Simulation summary

## C6H6ClNO2S (Cc, no. 9)
r²SCAN+rVV10 results
mean net atomic charge of C from Bader analysis: -0.02 e
mean net atomic charge of H from Bader analysis: 0.23 e
mean net atomic charge of O from Bader analysis: -1.40 e
mean net atomic charge of N from Bader analysis: -1.48 e
mean net atomic charge of S from Bader analysis: 3.24 e
mean net atomic charge of Cl from Bader analysis: -0.23 e